interstitial-type O defect near the boundary of non-crystalline HfO2 on non-crystalline InGaZn4O7, 1.6 Å into the amorphous HfO2 from interface 2, bonded to 1 O at charge +2, bonded to 1 Hf + 1 In + 2 Zn at charge -2 by r2SCAN meta-GGA (remark: one site in one model; a metastable level in HSE06; the defect moves or rebonds away from this site; its depth differs with its charge; the same calculation in HSE06 missed its lab check) -> E_t − E_v (0/-1), a-InGaZn4O7 1.32 eV
interstitial-type O defect near the boundary of non-crystalline Al2O3 on non-crystalline InGaZn4O7, 0.7 Å into the amorphous Al2O3 from interface 1, bonded to 1 Al + 3 Zn at charge +1, bonded to 1 Al + 1 Ga + 1 Zn at charge -2 by HSE06 hybrid DFT (remark: one site in one model; the glass itself may hold the carrier; the defect moves or rebonds away from this site; not converged with the cell's size; its depth differs with its charge; this method missed its lab check) -> E_t − E_v (+1/0), a-InGaZn4O7 0.99 eV, thermodynamic transition level (+1/0), energy below the conduction band minimum of amorphous InGaZn4O7 1.48 eV, E_t − E_v (+1/0), a-Al2O3 0.88 eV, thermodynamic transition level (+1/0), energy below the conduction band minimum of amorphous Al2O3 4.56 eV